Simulation summary

Q: What does PBEsol give for a pair made of a nitrogen-on-oxygen substitution and a missing oxygen atom in baddeleyite (ZrO2) (in the lowest-energy configuration along its migration path) (remark: a rival form or path lies close; not checked against measurements)?
A: The lowest diagonal component of the elastic dipole tensor in its principal axes, for charge state -1 and a Fermi level at the valence band edge (positive if it swells the crystal) is -0.8 eV, the middle principal elastic dipole moment at charge -1, Fermi level at VBM (sign convention: positive expands the crystal) is 0.2 eV and the maximum eigenvalue of the elastic dipole tensor P_ij for q = -1 and E_F = E_VBM (positive = expansive) is 5.5 eV.

Task: estimate the r²SCAN result for a missing oxygen atom in wurtzite BeO (lowest-energy configuration for each charge state) (remark: not checked against measurements).
Answer: lowest diagonal component of the elastic dipole tensor in its principal axes, for charge state +2 and a Fermi level at the valence band edge (positive if it swells the crystal) 4.7 eV, middle principal elastic dipole moment at charge +2, Fermi level at VBM (sign convention: positive expands the crystal) 4.7 eV and maximum eigenvalue of the elastic dipole tensor P_ij for q = +2 and E_F = E_VBM (positive = expansive) 14.2 eV

Task: estimate the HSE06 result for an iridium-on-aluminum substitution in alpha-Al2O3 (lowest-energy configuration for each charge state) (remark: the supercell may bias an open shell's anisotropy; not checked against measurements).
Answer: lowest diagonal component of the elastic dipole tensor in its principal axes, for charge state +2 and a Fermi level at the valence band edge (positive if it swells the crystal) 5.5 eV, middle principal elastic dipole moment at charge +2, Fermi level at VBM (sign convention: positive expands the crystal) 8.9 eV and maximum eigenvalue of the elastic dipole tensor P_ij for q = +2 and E_F = E_VBM (positive = expansive) 23.2 eV

Q: What does r²SCAN give for a platinum-on-silicon substitution in beta-Si3N4 [P63/m, #176] (lowest-energy configuration for each charge state) (remark: not checked against measurements)?
A: The minimum principal component of the elastic dipole tensor for q = 0 (positive = expansive) is -1.7 eV, the middle principal value of the elastic dipole tensor P_ij at q = 0 (positive = expands the crystal) is 8.1 eV and the largest principal value of the elastic dipole tensor in charge state 0 (positive for lattice expansion) is 23.5 eV.

Q: What does HSE06 give for a pair made of an arsenic-on-silicon substitution and a fluorine-on-oxygen substitution in low quartz (SiO2) (lowest-energy configuration for each charge state) (remark: the pair may not be bound; not checked against measurements)?
A: The lowest diagonal component of the elastic dipole tensor in its principal axes, for charge state +2 and a Fermi level at the valence band edge (positive if it swells the crystal) is -10.3 eV, the middle principal elastic dipole moment at charge +2, Fermi level at VBM (sign convention: positive expands the crystal) is -2.6 eV and the maximum eigenvalue of the elastic dipole tensor P_ij for q = +2 and E_F = E_VBM (positive = expansive) is 0.3 eV.

Q: What does HSE06 give for interstitial Cu in monoclinic HfO2 [P21/c] (in the lowest form on its migration path) (remark: not checked against measurements)?
A: The lowest diagonal component of the elastic dipole tensor in its principal axes, for charge state +1 and a Fermi level at the valence band edge (positive if it swells the crystal) is 3.9 eV, the middle principal elastic dipole moment at charge +1, Fermi level at VBM (sign convention: positive expands the crystal) is 8.2 eV and the maximum eigenvalue of the elastic dipole tensor P_ij for q = +1 and E_F = E_VBM (positive = expansive) is 12.9 eV.

Q: What does PBEsol give for Zr on Ga's site next to a vacancy of Ga in beta-Ga2O3 [C2/m] (in the lowest form on its migration path) (remark: depends on the cell's size; a rival form or path lies close; not checked against measurements)?
A: The lowest diagonal component of the elastic dipole tensor in its principal axes, for charge state -2 and a Fermi level at the valence band edge (positive if it swells the crystal) is 2.4 eV, the middle principal elastic dipole moment at charge -2, Fermi level at VBM (sign convention: positive expands the crystal) is 8.2 eV and the maximum eigenvalue of the elastic dipole tensor P_ij for q = -2 and E_F = E_VBM (positive = expansive) is 17.0 eV.

Task: estimate the HSE06 result for interstitial phosphorus in B3 AlAs (in the lowest-energy configuration along its migration path) (remark: not checked against measurements).
Answer: lowest diagonal component of the elastic dipole tensor in its principal axes, for charge state -1 and a Fermi level at the valence band edge (positive if it swells the crystal) 1.6 eV, middle principal elastic dipole moment at charge -1, Fermi level at VBM (sign convention: positive expands the crystal) 10.8 eV and maximum eigenvalue of the elastic dipole tensor P_ij for q = -1 and E_F = E_VBM (positive = expansive) 14.3 eV